Simulation summary

PBE gives a (110)-oriented W2Mo surface (space group Cmme, No. 67) (film thickness 6.4 Å) (remark: doubtful: it includes the strain energy of another functional's geometry) a γ_surf of 3.41 J m-2. r2SCAN predicts that a (10-10)-oriented Li3Al2GaO6 surface (space group P31m, No. 157) (film thickness 13.9 Å) (remark: doubtful: it includes the strain energy of another functional's geometry) has a γ_surf of 1.16 J m-2. PBEsol predicts that the (010) surface of MoPt2-type VPt2 (space group Immm) (9.6 Å film) (remark: doubtful: it includes the strain energy of another functional's geometry) has a γ_surf of 3.09 J m-2. LDA predicts that a (11-20)-oriented Al3P2As surface (space group P3m1, No. 156) (film thickness 5.9 Å) (remark: doubtful: it includes the strain energy of another functional's geometry) has a γ_surf of 1.09 J m-2. PET-OMat-S+D3(BJ) (machine-learned potential) predicts that a (11-20)-oriented ordered Cd0.5Zn0.5S surface (space group P3m1, No. 156) (film thickness 5.9 Å) has a γ_surf of 0.54 J m-2. PW91 predicts that a (111)-oriented fluorite-type SrF2 surface (film thickness 6.6 Å) has a γ_surf of 0.47 J m-2. When it is measured, the surface energy is 0.356 J/m² (single crystal, (111) face, cleavage). PBE predicts that a (010)-oriented PtPdSi2 surface (space group Pmc2_1, No. 26) (film thickness 12.2 Å) has a γ_surf of 1.86 J m-2. vdW-DF-cx predicts that a (100)-oriented N-melilite La2Si3N4O3 surface (film thickness 11.7 Å) (remark: doubtful: it includes the strain energy of another functional's geometry) has a γ_surf of 2.53 J m-2. PBE predicts that a (110)-oriented tetragonal MoSi2 surface (film thickness 6.8 Å) has a γ_surf of 2.13 J m-2. PBEsol predicts that a (001)-oriented HfGeO4 surface (space group P2/c, No. 13) (film thickness 4.9 Å) has a γ_surf of 1.20 J m-2. LDA gives the (110) surface of Au (space group Fm-3m) (22.9 Å film) a γ_surf of 1.46 J m-2. Measurements on Au (Fm-3m) find a mean surface energy of 1.41 J/m² (at melting point, in vacuum, zero creep). Buckingham (force field) predicts that the (001) facet of rutile (TiO2) (film thickness 11.7 Å) has a γ_surf of 2.40 J m-2. In experiments on TiO2 (rutile, P42/mnm), the mean surface energy is 2.2 J/m² (anhydrous surface). revPBE gives a (001)-oriented tetragonal rutile VO2 surface (film thickness 6.8 Å) (remark: doubtful: it includes the strain energy of another functional's geometry) a γ_surf of 0.98 J m-2. SevenNet-0 (machine-learned potential) predicts that the (100) surface of monoclinic GaAlO3 (space group C2/m) (5.9 Å film) has a γ_surf of 0.40 J m-2. r2SCAN predicts that a (010)-oriented In2O3 surface (space group Pbcn, No. 60) (film thickness 8.3 Å) has a γ_surf of 1.57 J m-2. LDA predicts that the (11-20) surface of PdAuSn2 (space group P-3m1) (6.2 Å film) (remark: doubtful: it includes the strain energy of another functional's geometry) has a γ_surf of 1.09 J m-2. PET-MAD-S 1.6 (machine-learned potential) predicts that a (11-20)-oriented Li2MgSnGe2 surface (space group R3m, No. 160) (film thickness 4.5 Å) has a γ_surf of 0.62 J m-2. MACE-MPA-0 (machine-learned potential) gives a (10-10)-oriented GaVC2 surface (space group P6_3mc, No. 186) (film thickness 5.7 Å) a γ_surf of 1.11 J m-2. RPBE gives a (111)-oriented YSn3 surface (space group Pm-3m, No. 221) (film thickness 8.0 Å) (remark: doubtful: it includes the strain energy of another functional's geometry) a γ_surf of 0.21 J m-2. RPBE predicts that the (11-20) surface of wurtzite InN (space group P63mc) (3.5 Å film) (remark: doubtful: it includes the strain energy of another functional's geometry) has a γ_surf of 0.98 J m-2. LDA predicts that the (110) surface of beta1-Cu3Al (space group Fm-3m) (6.2 Å film) (remark: doubtful: it includes the strain energy of another functional's geometry) has a γ_surf of 2.04 J m-2. PBE gives a (010)-oriented MnP-type PtSi surface (film thickness 3.6 Å) (remark: doubtful: it includes the strain energy of another functional's geometry) a γ_surf of 1.18 J m-2. PBEsol gives a (010)-oriented Fe4Ni surface (space group Fmmm, No. 69) (film thickness 3.9 Å) a γ_surf of 2.64 J m-2. LDA gives a (010)-oriented TaAl surface (space group Cmmm, No. 65) (film thickness 6.3 Å) (remark: doubtful: it includes the strain energy of another functional's geometry) a γ_surf of 2.33 J m-2. rev-vdW-DF2 gives the (110) surface of chalcopyrite AgGaS2 (space group I-42d) (6.0 Å film) (remark: doubtful: it includes the strain energy of another functional's geometry) a γ_surf of 0.54 J m-2. PBEsol predicts that a (10-10)-oriented MoN surface (space group P6_3/mmc, No. 194) (film thickness 12.3 Å) has a γ_surf of 2.34 J m-2. PBE predicts that a (001)-oriented Ta2VSi6 surface (space group C222, No. 21) (film thickness 19.6 Å) has a γ_surf of 2.31 J m-2. PBE+D3 gives a (10-10)-oriented wurtzite ZnO surface (film thickness 8.5 Å) (remark: doubtful: it includes the strain energy of another functional's geometry) a γ_surf of 1.11 J m-2. r2SCAN predicts that a (110)-oriented ordered Mg0.5Hg0.5S surface (space group P4/mmm, No. 123) (film thickness 13.6 Å) has a γ_surf of 0.33 J m-2. PBE gives the (0001) surface of beta-Sn3N4 (space group P63/m) (5.2 Å film) (remark: doubtful: it includes the strain energy of another functional's geometry) a γ_surf of 1.52 J m-2. LDA predicts that a (001)-oriented WMo2 surface (space group I4/mmm, No. 139) (film thickness 18.8 Å) (remark: doubtful: it includes the strain energy of another functional's geometry) has a γ_surf of 3.69 J m-2. PBE gives a (11-20)-oriented LiInTe2 surface (space group P3m1, No. 156) (film thickness 9.2 Å) a γ_surf of 0.18 J m-2.